First-principles data

With DFT-PBE, we obtain for zinc-blende FeN [F-43m] (+1.5% biaxial strain in the (001) plane) a density of states within about 0.2 eV of the Fermi level of 0.670 states/eV per atom, a mean Fermi velocity of 3.557 10⁵ m/s, an energy relative to the unstrained cell of 3.300 meV/atom and a mean in-plane stress, positive in tension of 3.816 GPa. With DFT-PBE, we obtain for DyZnPO [R-3m] a density of states within about 0.2 eV of the Fermi level of 3.363 states/eV per atom, a spin polarisation near the Fermi level of -98.52 % and a largest spin moment on one atom of 4.810 μB. With DFT-PBE, we obtain for RuIrCo2 [No. 12] (uniaxially strained by +0.8% along [010]) a density of states within about 0.2 eV of the Fermi level of 1.461 states/eV per atom, a mean Fermi velocity of 3.286 10⁵ m/s, a spin polarisation near the Fermi level of -9.00 %, a largest spin moment on one atom of 1.234 μB, an energy relative to the unstrained cell of 0.959 meV/atom and a uniaxial stress, positive in tension of 3.052 GPa. Calculations on Ag3Cu3SnSb [No. 25] with r²SCAN+D3(BJ) yield a density of states within about 0.2 eV of the Fermi level of 0.200 states/eV per atom. With DFT (LDA), we obtain for NbWS2Se2 [P3m1] (-2.4% biaxial strain in the (0001) plane, other dimensions held) a density of states within about 0.2 eV of the Fermi level of 0.466 states/eV per atom. Calculations on an atomically thin sheet of PbGeCTe (+2% in-plane biaxial strain) with DFT-PBE yield a density of states within about 0.2 eV of the Fermi level of 0.241 states/eV per atom and a mean in-plane stress, positive in tension of 4.050 N/m. Calculations on tungsten triselenide [No. 129] with PW91 (remark: doubtful) yield a density of states within about 0.2 eV of the Fermi level of 0.231 states/eV per atom. With DFT-PBE, we obtain for TiHfCN [No. 160] a density of states within about 0.2 eV of the Fermi level of 0.311 states/eV per atom and a mean Fermi velocity of 6.383 10⁵ m/s. Calculations on LaOs3Pb2 [P6/mmm] (at 3 GPa) with DFT (r2SCAN) yield a density of states within about 0.2 eV of the Fermi level of 1.104 states/eV per atom. Calculations on ScBi2TiO6 [No. 146] (under biaxial strain of -4.5% in the (0001) plane, other dimensions fixed) with DFT-PBE yield a density of states within about 0.2 eV of the Fermi level of 0.463 states/eV per atom, an energy relative to the unstrained cell of 62.44 meV/atom and a mean in-plane stress, positive in tension of -17.84 GPa. Calculations on Li2PbSn [P4/mmm] with PBE+D3 (remark: doubtful: the k-mesh, or the interpolation on it, may be too coarse) yield a density of states within about 0.2 eV of the Fermi level of 0.389 states/eV per atom and a mean Fermi velocity of 10.16 10⁵ m/s. Calculations on BaCu3Ga4 [No. 123] ((001) plane strained biaxially by +1%) with WC yield a density of states within about 0.2 eV of the Fermi level of 0.443 states/eV per atom. With DFT-PBEsol, we obtain for Pt2Mo-type VNi2 [Immm] (-1% uniaxial strain along [100]) a density of states within about 0.2 eV of the Fermi level of 0.828 states/eV per atom, a mean Fermi velocity of 3.611 10⁵ m/s, an energy relative to the unstrained cell of 0.777 meV/atom and a uniaxial stress, positive in tension of -2.389 GPa. Calculations on rhombohedral Bi [R-3m] with DFT-PBE (remark: doubtful) yield a density of states within about 0.2 eV of the Fermi level of 0.078 states/eV per atom. With DFT (LDA), we obtain for SnGe9 [Imm2] (+1.5% uniaxial strain along [100]) a density of states within about 0.2 eV of the Fermi level of 0.030 states/eV per atom. With DFT (r2SCAN), we obtain for Sn2PbSi5 [No. 8] a density of states within about 0.2 eV of the Fermi level of 0.034 states/eV per atom. With PW91, we obtain for W2CoNi [No. 47] ((001) plane strained biaxially by +0.75%) a density of states within about 0.2 eV of the Fermi level of 0.742 states/eV per atom and a mean Fermi velocity of 3.708 10⁵ m/s. Calculations on BaAl2SnO6 [P4/mmm] with BLYP yield a density of states within about 0.2 eV of the Fermi level of 0.233 states/eV per atom. With r²SCAN+rVV10, we obtain for TaSnSe4 [P-3m1] (on the lattice of VSnSe4) a density of states within about 0.2 eV of the Fermi level of 0.343 states/eV per atom. With DFT (r2SCAN), we obtain for Ni2In3 [P-3m1] a density of states within about 0.2 eV of the Fermi level of 0.320 states/eV per atom. Calculations on an atomically thin sheet of rhenium ditelluride (keeping the WTe2 lattice) with DFT-PBEsol yield a density of states within about 0.2 eV of the Fermi level of 0.911 states/eV per atom, a spin polarisation near the Fermi level of 46.55 % and a largest spin moment on one atom of 0.705 μB. Calculations on K2Mg3Ga3 [No. 160] with DFT (r2SCAN) yield a density of states within about 0.2 eV of the Fermi level of 0.272 states/eV per atom. With rev-vdW-DF2, we obtain for CdSnSbBi [Pmm2] a density of states within about 0.2 eV of the Fermi level of 0.460 states/eV per atom and a mean Fermi velocity of 6.904 10⁵ m/s. With DFT-PBE, we obtain for Al5P3Sb2 [No. 160] (keeping the Al5P3As2 lattice) a density of states within about 0.2 eV of the Fermi level of 0.065 states/eV per atom.